DFT results

SnGeS4 (space group I-4) / r2SCAN (remark: doubtful) / hole effective mass (harmonic mean over directions): 0.672 m_e
orthorhombic Cd2Cl3Br (space group Pmm2, #25) / GLLB-SC / hole effective mass (harmonic mean over directions): 0.945 m_e
monoclinic ScBiAs2Se4Te2 (space group Cm, #8) / r2SCAN+D3(BJ) / hole effective mass (harmonic mean over directions): 0.443 m_e / Γ-point frequency of the computational cell's topmost phonon branch: 267.4 cm⁻¹ / alloy formation enthalpy from the Cm parent compounds ScAs3Se4Te2 and ScBi3Se4Te2: 0.565 meV per atom
triclinic SnSi5C6 (space group P1, #1) / LDA (remark: doubtful: the gap is so narrow that the bands may be inverted) / hole effective mass (harmonic mean over directions): 0.454 m_e
rhombohedral Cs3NbSeTe3 (space group R3m, #160) / HLE17 / hole effective mass (harmonic mean over directions): 1.637 m_e
CaRhO6I (space group P312) / mTASK (remark: doubtful) / hole effective mass (harmonic mean over directions): 3.340 m_e
orthorhombic KRbCl2F2 (space group Cmcm, #63) / r2SCAN (remark: doubtful) / hole effective mass (harmonic mean over directions): 3.305 m_e
LaLiOSe (space group P4/nmm) / MS1 / hole effective mass (harmonic mean over directions): 0.671 m_e
AcLaTl2Se2S2 (space group P2/m) / optB86b-vdW / hole effective mass (harmonic mean over directions): 0.374 m_e
tetragonal RaAuSeF (space group P4/nmm, #129) / r2SCAN / hole effective mass (harmonic mean over directions): 0.493 m_e
monoclinic Ge2Bi2Te3Se3 (space group Cm, #8) / r2SCAN+D3(BJ) / hole effective mass (harmonic mean over directions): 0.388 m_e / Γ-point frequency of the computational cell's topmost phonon branch: 304.9 cm⁻¹ / alloy formation enthalpy from the P-31m parent compounds GeBiTe3 and GeBiSe3: 8.180 meV per atom
Hf3Zr2SSe9 (space group P3m1) / r2SCAN+rVV10 / hole effective mass (harmonic mean over directions): 0.289 m_e
trigonal Sr2PbS3 (space group P-3m1, #164) / TASK / hole effective mass (harmonic mean over directions): 0.575 m_e
Sr2MgTe3 (space group P-3m1) / GLLB-SC / hole effective mass (harmonic mean over directions): 0.417 m_e
tetragonal Na2SbO3F (space group I4mm, #107) / r2SCAN / hole effective mass (harmonic mean over directions): 1.336 m_e
monoclinic KAgCdS2 (space group P2/c, #13) / r2SCAN / hole effective mass (harmonic mean over directions): 1.045 m_e / Γ-point frequency of the computational cell's topmost phonon branch: 338.5 cm⁻¹